DFT results

compound & symmetry & theory & K_0 [GPa] \\
\hline
monoclinic Na₂LaYS₄ & P2/m, #10 & PET-OMat-S (machine-learned potential) & 41 \\
orthorhombic Ca₂Zn₄Al₃Sn & C222, #21 & r2SCAN & 67 \\
rhombohedral In₂S₂Se & R3̄m, #166 & rVV10 & 42 \\
hexagonal Zr₃Ir₂RhGa₃ & P6̄2m, #189 & PBEsol & 177 \\
Ti2WCo & Cmmm & vdW-DF2 & 157 \\
rocksalt barium polonide & - & HSE06 & 27 \\
ZrTi3PdAu & I4/mmm & PBEsol & 139 \\
In2TeMoO8 & Cmmm & MACE-MPA-0 (machine-learned potential) & 158 \\
monoclinic Sn₃Ge₅Si₄ & Pm, #6 & PBEsol & 65 \\
monoclinic Fe₇Ni₃ & C2/m, #12 & PBEsol & 131 \\
monoclinic Al₂Se₂S₃ & C2/m, #12 & rev-vdW-DF2 & 24 \\
orthorhombic Ir₄CuPd₃ & C222, #21 & PBEsol & 292 \\
Li2Nb2Se3S & P3m1 & PBEsol & 76 \\
Cs2Cu2Cd2Se3S & Cm & HSE06 & 18 \\
trigonal Hf₂VCN₂ & P3m1, #156 & PBEsol & 268 \\
tetragonal Ru₃ZnSi₂ & P4/mmm, #123 & PET-MAD-S 1.6 (machine-learned potential) & 212 \\